DFT results

Compound & Symmetry & System & Functional & Remark & Result \\
\hline
Nb & Im-3m & free-standing 1.97 nm diameter [111] nanowire, 48 atoms per unit cell & PBEsol on rescaled r2SCAN geometries & not checked against measurements & excess energy with respect to bulk at 0 K 0.548 eV atom⁻¹; excess energy per unit nominal surface area at 0 K 2.42 J/m2 \\
single Sn-for-Co substitution 0.7 Å under the terminating Si plane of CoSi2(111) & - & Sn displaced from the lattice site after relaxation & r2SCAN+rVV10 on rescaled rev-vdW-DF2 geometries & the same calculation in rev-vdW-DF2 missed its lab check on pure metals; the thin clean slab is slightly more stable with its upper planes slid & substitution energy (Sn taken from solid α-Sn, Co returned to ferromagnetic solid Co) 1.23 eV \\
DB_Si (Ge2O back-bond configuration) near the Si0.75Ge0.25(001)/SiO2/HfO2 interface (Si0.75Ge0.25 at the in-plane lattice constant of Si) & - & 0.4 Å into the Si0.75Ge0.25 from interface 4, the lower (001) face of Si0.75Ge0.25 against SiO2, total charge 0, reaction: Si-H + H′2 → Si-H′ + HH′ & RPBE + transition-state theory with a kT/h prefactor & one path at one site in one model; the same calculation in HSE06 missed its lab check & log10 of the ZPE-corrected reverse rate constant in s⁻¹ at 125 °C -16.1; log10 of the ZPE-corrected reverse rate constant in s⁻¹ at 400 °C -4.0 \\
one Ca atom on free-standing pristine monolayer 1H-MoS2 & - & - & RPBE on r2SCAN+rVV10 geometries & the same calculation in r2SCAN+rVV10 missed its lab check & E_bind at the most favourable binding site, free-atom reference, positive when bound 0.75 eV; E_TS (through-sheet penetration, free atom = 0) 5.85 eV \\
rutile TiO2 & - & point defect Cl_O & DFT-HSE06 & - & nearest-neighbour Cl–Ti distance, charge state +1 2.31 Å; Cl displacement from the ideal lattice site, charge state +1 0.20 Å; nearest-neighbour Cl–Ti distance, charge state 0 2.30 Å; Cl displacement from the ideal lattice site, charge state 0 0.15 Å \\
Al2Zr3 & P4_2/mnm & - & optB88-vdW//rev-vdW-DF2 & - & heat of formation at 298 K from harmonic phonons -0.399 eV atom⁻¹ \\
hydroxylated bixbyite In2O3(111), with 3.4 bridging OH per nm² & - & reaction O-Sn(NMe2)3* + H2O → O-Sn(NMe2)2(OH)* + HNMe2 (co-reactant's ligand exchange; following O-H* + Sn(NMe2)4 → O-Sn(NMe2)3* + HNMe2; the grafted Sn is bonded to one O of the surface), 1.78 nm² cell & r2SCAN+rVV10 & not checked against measurements & binding energy before reaction (negative if bound) -0.77 eV; E_rxn (separated products vs. separated reactants) -0.33 eV; ΔE_rxn from the separated reactants to the adsorbed products, prior to desorption -1.68 eV; product desorption energy 1.35 eV \\
dissociation of an isolated HSO2 molecule into SO2 and H⁻ upon capture of a free electron & - & - & r2SCAN-D4//ωB97X-D3(BJ) & not checked against measurements & E_th (thermochemical, 0 K) 0.33 eV \\
bare molybdenum(110) & - & MoOCl4 adsorbed on a full inhibitor layer of bis(dimethylamino)dimethylsilane (bound by SiMe2(NMe2)2 → SiC6H17N2* + ½ H2; 2.0 per nm²), supercell area 1.54 nm², p_gas = 10 Pa & transition-state theory on r2SCAN+rVV10 & not checked against measurements; the adsorbed precursor is ionized, so this holds only at about one per cell; with estimated vibrations & log10 θ_mol,eq (fractional, non-reactive) at 400 °C 0.0 \\
adsorbed SiF3CH3 on Si-terminated C54-TiSi2(111) & - & - & detailed balance with unit sticking on optB88-vdW//rev-vdW-DF2 & the same calculation in rev-vdW-DF2 missed its lab check on binding energies & log10 k_des (s⁻¹) at 200 °C 12.2; log10 k_des (s⁻¹) at 300 °C 12.7; log10 k_des (s⁻¹) at 400 °C 13.0 \\
N2* → 2 N* on N-precovered Rh(111) (6.0 N/nm²) & - & slab cell with a surface area of 1.01 nm² & harmonic transition-state theory on rev-vdW-DF2 & this method missed its lab check on clean surfaces' barriers; the layer rearranges into a lower form than its reference; the layer has a lower arrangement that the search missed & common logarithm of the rate constant of the back reaction in s⁻¹ per site, at 300 °C and unit coverages -2.8 \\
gas-phase ion-pair formation e⁻ + ZrMe2 → ZrMe⁺ + CH3⁻ + e⁻ & - & - & r2SCAN-D4//ωB97X-D3(BJ) & not checked against measurements; a ground state's spin is unsure & E_th (thermochemical, 0 K) 9.22 eV \\
Si2N2O & Cmc2_1 & point defect B_Si, charge -1, C1 symmetry, local vibrational mode: the 3rd highest of 3, in a phonon gap & RPBE at r2SCAN's lattice & its lab check passed, but had no case like this; may lie within the host's longitudinal optical band & harmonic wavenumber ν̃ 780 1/cm \\
dissociation of adsorbed CH3NCH2 into CH3NCH* and H* on Al-terminated RuAl(100) & - & - & r2SCAN+rVV10//rev-vdW-DF2 & the same calculation in rev-vdW-DF2 missed its lab check & activation energy (E_a) relative to the adsorbed reactant state 0.56 eV; transition-state level on the energy profile, with the gas-phase reactant as zero -1.00 eV \\
wurtzite AlN with Ca on 8.33% of the cation sites and Hf on 8.33% of the cation sites & - & (0001) film at -3% biaxial strain, one quasi-random Al40Ca4Hf4N48 cell, single domain & DFT-PBEsol & the same calculation in r2SCAN+rVV10 missed its lab check & effective d33 of a film clamped by its substrate, along the film normal 3.29 pm/V \\
amorphous In-Ga-Zn-O (In:Ga:Zn = 2:1:2) & - & O atom (bonded to 3 Zn; 3.92 Å from the defect) at interstitial H (charge -1; as a hydroxyl; nearest metals Zn at 2.3 Å, Zn at 2.4 Å, In at 2.5 Å, In at 2.7 Å and In at 3.3 Å) & LAK on r2SCAN geometries & such values missed their lab check; a learned potential made the glass; metals trap two of the electrons, and in HSE06 such forms are almost never as stable as charge +1; includes a lasting rearrangement of the glass & electric quadrupole coupling constant C_Q of the O-17 nucleus 3.62 MHz \\